When PtPdIn (space group C2/m, No. 12) is calculated with DFT (PBEsol), the softest optical mode frequency at q = 0 (negative if unstable) is 74.05 cm^-1.

When LaRu2SiAs (space group I4mm, No. 107) (+0.5% equibiaxial strain in (001)) is calculated with DFT (r2SCAN), the softest optical mode frequency at q = 0 (negative if unstable) is 113.1 cm^-1.

We ran DFT (r2SCAN) on LiBiOSe (space group P4/nmm, No. 129) (-1.5% equibiaxial strain in (001)) and found that its softest optical mode frequency at q = 0 (negative if unstable) is 44.39 cm^-1, its ⟨ε∞⟩ is 7.668 and its directionally averaged long-wavelength refractive index is 2.769.

When Sn2S3Te (space group Pm) is calculated with r2SCAN+D3(BJ), the softest optical mode frequency at q = 0 (negative if unstable) is 68.59 cm^-1.

When TaNi4Al5 (space group P4/mmm) is calculated with SevenNet-0 (machine-learned potential), the softest optical mode frequency at q = 0 (negative if unstable) is 56.23 cm^-1.

We ran optB88-vdW on HfSeTe (space group P3m1, No. 156) (at p = 4.5 GPa) and found that its softest optical mode frequency at q = 0 (negative if unstable) is 98.38 cm^-1.

We ran DFT (r2SCAN) on ordered Cs0.5KRb0.5AuP (space group Pm, No. 6) (+1% equibiaxial strain in (001)) and found that its softest optical mode frequency at q = 0 (negative if unstable) is 35.75 cm^-1.

When Sc3Pt2Zn (space group P4/mmm, No. 123) is calculated with DFT (PBEsol), the softest optical mode frequency at q = 0 (negative if unstable) is 70.64 cm^-1.

When CaSn2Se3 (space group P-3m1, No. 164) is calculated with DFT (PBEsol), the softest optical mode frequency at q = 0 (negative if unstable) is 54.06 cm^-1.

We ran DFT (PBEsol) on CaCu5Si (space group P4/mmm) and found that its softest optical mode frequency at q = 0 (negative if unstable) is -54.01 cm^-1.

When Hf4RhZn (space group P4/mmm) is calculated with MACE-MPA-0 (machine-learned potential), the softest optical mode frequency at q = 0 (negative if unstable) is 58.12 cm^-1.

We ran vdW-DF2 on CaIrCoSi2 (space group I-4m2) and found that its softest optical mode frequency at q = 0 (negative if unstable) is 151.5 cm^-1.

When M-yttrium tantalate (space group C2/c, No. 15) (uniaxially strained by +3% along [100], zero transverse strain) is calculated with PBE0, the softest optical mode frequency at q = 0 (negative if unstable) is 102.1 cm^-1.

We ran DFT (r2SCAN) on stannite Cu2MnSnSe4 (space group I-42m) and found that its softest optical mode frequency at q = 0 (negative if unstable) is 54.72 cm^-1.

We ran DFT (PBEsol) on Gd3ScO (space group Pm-3m, No. 221) (remark: not the ground state) and found that its softest optical mode frequency at q = 0 (negative if unstable) is 98.90 cm^-1.

When InGa2AlSb4 (space group I-42m) is calculated with rVV10, the softest optical mode frequency at q = 0 (negative if unstable) is 45.50 cm^-1.

We ran DFT (PBEsol) on HfMo2CN2 (space group I4mm, No. 107) and found that its softest optical mode frequency at q = 0 (negative if unstable) is -164.4 cm^-1.

We ran DFT (PBEsol) on CuIn2AsSe2 (space group I-4m2, No. 119) (-3% equibiaxial strain in (001)) and found that its softest optical mode frequency at q = 0 (negative if unstable) is 40.67 cm^-1.

We ran DFT (PBEsol) on PoAlGaS4 (space group I-4, No. 82) and found that its softest optical mode frequency at q = 0 (negative if unstable) is 94.62 cm^-1, its ⟨ε∞⟩ is 7.461, its directionally averaged long-wavelength refractive index is 2.731 and its signed birefringence (nε − nω) is -0.426.

When titanium monosilicide (TiSi) (space group P6_3/mmc, No. 194) is calculated with HISS, the softest optical mode frequency at q = 0 (negative if unstable) is 178.1 cm^-1.

When ordered MgSbS2Br0.5Cl0.5 (space group Cm, No. 8) is calculated with r2SCAN+D4, the softest optical mode frequency at q = 0 (negative if unstable) is 46.37 cm^-1, the ⟨ε∞⟩ is 6.221 and the directionally averaged long-wavelength refractive index is 2.494.

We ran DFT (r2SCAN) on Na2TeBr4I2 (space group C2/m, No. 12) and found that its softest optical mode frequency at q = 0 (negative if unstable) is 28.86 cm^-1, its ⟨ε∞⟩ is 4.388 and its directionally averaged long-wavelength refractive index is 2.095.

We ran Stillinger-Weber (force field) on Cd2Zn5S7 (space group R3m, No. 160) and found that its softest optical mode frequency at q = 0 (negative if unstable) is 36.24 cm^-1.

We ran HISS on B2 PdCu (-1.5% equibiaxial strain in (111), other strain components zero) and found that its softest optical mode frequency at q = 0 (negative if unstable) is 213.8 cm^-1.

We ran PET-OMAD-S (machine-learned potential) on lithium zinc phosphide (LiZnP) (space group P6_3mc, No. 186) and found that its softest optical mode frequency at q = 0 (negative if unstable) is 112.6 cm^-1.

When Sc2Ge2Se7 (space group C2/m, No. 12) is calculated with DFT (PBEsol), the softest optical mode frequency at q = 0 (negative if unstable) is -127.5 cm^-1.

When YZrTi2P2 (space group I4mm, No. 107) (at the lattice parameters of ScZrTi2P2) is calculated with PET-OMat-S (machine-learned potential), the softest optical mode frequency at q = 0 (negative if unstable) is 152.7 cm^-1.

When LiAgB2O4 (space group I-4, No. 82) is calculated with DFT (PBEsol), the softest optical mode frequency at q = 0 (negative if unstable) is 133.4 cm^-1, the ⟨ε∞⟩ is 3.749, the directionally averaged long-wavelength refractive index is 1.936 and the signed birefringence (nε − nω) is 0.002.

We ran BEEF-vdW on Co2CrTe4 (space group P-42m, No. 111) (remark: not the ground state; doubtful) and found that its softest optical mode frequency at q = 0 (negative if unstable) is 43.21 cm^-1.

We ran hybrid DFT (HSE06) on ordered Cd0.5Hg0.5S (space group P-4m2, No. 115) (at p = 2 GPa) and found that its softest optical mode frequency at q = 0 (negative if unstable) is 25.37 cm^-1.

When Cs2TlInCl4 (space group P2/m, No. 10) is calculated with DFT (r2SCAN), the softest optical mode frequency at q = 0 (negative if unstable) is -30.99 cm^-1.

We ran r2SCAN+D3(BJ) on CH5NO2 (space group Pc, No. 7) (at p = 2 GPa) and found that its softest optical mode frequency at q = 0 (negative if unstable) is 53.87 cm^-1.